Q: What does HSE06 give for a defect pair of a carbon substitutional on oxygen and a zinc substitutional on aluminum in sapphire (alumina) (in its lowest form at each charge) (remark: the supercell may bias an open shell's anisotropy; not checked against measurements)?
A: The minimum eigenvalue of the elastic dipole tensor P(q = -1), electron chemical potential at the VBM (positive for a defect that expands the host) is 10.3 eV, the intermediate principal component of the defect elastic dipole in charge state -1, Fermi energy at the valence-band maximum, positive for a defect that expands the host is 16.1 eV and the largest eigenvalue of the defect force-dipole tensor at charge -1, with the Fermi level at the valence band edge (positive when the defect expands the lattice) is 26.0 eV.

Q: What does DD-r2SCAN give for S on O's site next to S on O's site in monoclinic HfO2 [P21/c] (in its lowest form at each charge) (remark: not checked against measurements)?
A: The minimum principal component of the elastic dipole tensor for q = 0 (positive = expansive) is -3.1 eV, the P2 (q = 0), elastic dipole tensor eigenvalue with P1 ≤ P2 ≤ P3 (positive for expansion) is 21.3 eV and the P1 in the 0 charge state (elastic dipole principal values ordered P1 ≥ P2 ≥ P3, positive for dilatation of the crystal) is 33.2 eV.